formula & space group & system & theory & remark & result \\
\hline
Pb16Zn4Ti3SnNb8O48 & Cm & (001) surface & DFT (r2SCAN) & - & E_surf 0.81 J m-2 \\
Lu3TlC2 (lutetium thallium carbide) & P6_3/mmc & - & DFT (r2SCAN) & - & calculated electronic band gap 0.00 eV \\
Ca8PbZn7O16 (calcium lead zinc oxide) & Cm & - & r2SCANh & - & calculated band gap in the presence of spin-orbit coupling 2.57 eV; density ρ 5.18 g/cm³; signed distance to the hull of all other phases (positive above) 102 meV/atom \\
Sc7Si2Te2 & Imm2 & (010) surface & DFT (r2SCAN) & on the Sc side of (010), next to Sc & kinetic barrier to dissociation of surface-bound CH4 with the r2SCAN meta-GGA 0.53 eV; dissociative adsorption barrier of gas-phase CH4 (r2SCAN) 0.36 eV; r2SCAN final-state (FS) energy of CH4 split into neighbouring adsorbates -1.47 eV; CH4 dissociation TS energy (r2SCAN) 0.36 eV \\
Ba2CuS3 (barium copper sulfide) & Immm & (001) surface & DFT (r2SCAN) & - & E_surf 0.33 J m-2 \\
potassium metaaluminate (KAlO2) & Fd-3m & - & r2SCAN+rVV10, averaged at 300 K & - & mean hole effective mass mh* 2.02 mₑ \\
MgZn2Te3 (magnesium zinc telluride) & Cc & H at an interstitial site & r2SCAN+rVV10, against HSE06's band edges & - & deepest defect level measured from the nearest band edge 1.04 eV; EC − ED 1.54 eV; acceptor charge transition level referenced to the VBM 1.04 eV; formation energy of H_i⁺ at the VBM 1.00 eV \\
Co8NbRh15S32 (cobalt niobium rhodium sulfide) & Cm & - & DFT (r2SCAN) & - & formation enthalpy -0.64 eV/atom \\
epsilon-Hf3N2 & - & (0001) surface, slab: large & DFT (r2SCAN) & - & meta-GGA (r2SCAN) adsorption energy for *F -2.94 eV \\
Ba24Bi15SbO64 & R3m & - & DFT (r2SCAN) & - & cell volume per atom 18.5 Å³ per atom \\
Fe2VSe3 (iron vanadium selenide) & Pmmn & - & r2SCAN+rVV10 & - & cell volume per atom 20.3 Å³ per atom \\
intermetallic Li6Ba2Mg & C2/m & (11-2) surface & r2SCAN+rVV10 & - & E_vac − EF 2.72 eV \\